Simulation summary

With MACE-MPA-0+D3(BJ) (machine-learned potential), we obtain for Li₂ScBS₄ (space group I-4, #82) a bulk modulus of 54 GPa.

Calculations on Gd₂AsO₂ (space group I4/mmm, #139) with r²SCAN yield a bulk modulus of 79 GPa.

Calculations on ScAgSe₂ (space group P2/m, #10) with PET-OMat-S (machine-learned potential) yield a bulk modulus of 50 GPa.

With PET-OMat-S (machine-learned potential), we obtain for SrLaPd₂Sb₂ (space group P-3m1, #164) a bulk modulus of 64 GPa.

With r²SCAN, we obtain for ordered Mo₀.₅W₀.₅O₃ (space group P-1, #2) a bulk modulus of 43 GPa.

Calculations on MgRuGa (space group I4mm) with GGA-PBEsol yield a bulk modulus of 95 GPa.

Calculations on TiSeHI (space group R3m, #160) with rVV10 yield a bulk modulus of 43 GPa.

With PET-OMat-S (machine-learned potential), we obtain for Zr₃CoNi₂Al₃ (space group P-62m, #189) a bulk modulus of 132 GPa.

Calculations on NiCuSn4 (space group P4/mmm) with GGA-PBEsol yield a bulk modulus of 84 GPa.

Calculations on Nb₄AlSnC₂ (space group P-6m2, #187) with GGA-PBEsol yield a bulk modulus of 175 GPa.

Calculations on In₅NP₃As (space group Imm2, #44) with SevenNet-l3i5 (machine-learned potential) yield a bulk modulus of 65 GPa.

With SevenNet-0 (machine-learned potential), we obtain for SrSc₂O₄ (space group P2₁/m, #11) a bulk modulus of 116 GPa.

With GGA-PBEsol, we obtain for AgLiHgSiTe₄ (space group I-4, #82) a bulk modulus of 37 GPa.

Calculations on ZnThBr6 (space group C2/m) with HSE06+D3(BJ) yield a bulk modulus of 21 GPa.

With MACE-MPA-0 (machine-learned potential), we obtain for La₃In₂Ge (space group P-3m1, #164) a bulk modulus of 52 GPa.

Calculations on As₂SSe₂ (space group R-3m, #166) with rVV10 yield a bulk modulus of 43 GPa.